DFT results

| Compound | Space group | System | Method | Result |
|---|---|---|---|---|
| orthorhombic Pt5Ag3 | Amm2 | -1% (001) biaxial strain | r2SCAN meta-GGA | longest distance from Ag to its first shell of neighbours 2.990 Å; strain normal to the (001) plane 1.225 % |
| orthorhombic Cr2Ni2AgAu3 | Fmmm | - | r2SCAN meta-GGA | density 12.73 g/cm³; mean distance to the nearest neighbour 2.747 Å; lattice constant a 7.639 Å; lattice constant b 7.898 Å; lattice constant c 7.959 Å; mean distance from the Ni site to its 12 nearest neighbours 2.769 Å |
| In7AlP8 | Amm2 | - | DFT-LDA | hole mass (harmonic mean over directions) 0.130 m_e |
| Ca6VSO7 | F-43m | - | DFT-LDA | spin polarisation near the Fermi level 95.33 %; largest spin moment on one atom 0.792 μB |
| hexagonal NbAu2 | P6/mmm | - | r2SCAN meta-GGA | elastic constant C13 98.13 GPa; elastic constant C33 398.1 GPa; elastic constant C44 43.12 GPa; Poisson's ratio (Hill average) 0.340; longitudinal speed of sound in a polycrystal 4.299 km/s; transverse speed of sound in a polycrystal 2.115 km/s |
| tetragonal HfMn2As2 | I4/mmm | -1% (110) biaxial strain | r2SCAN meta-GGA | lattice constant a 3.997 Å; lattice constant c 9.161 Å; density 9.947 g/cm³; mean distance to the nearest neighbour 2.423 Å; shortest distance from Hf to its first shell of neighbours 3.040 Å; longest distance from Hf to its first shell of neighbours 3.365 Å |
| hexagonal Mg4Pd2GaAl | P-6m2 | - | DFT (PBEsol) | volume 17.8 Å³/atom |
| Ru2CoNi2Al3 | R3m | +2% uniaxial strain along [1-100] | HSEsol | calculated band gap 0.00 eV |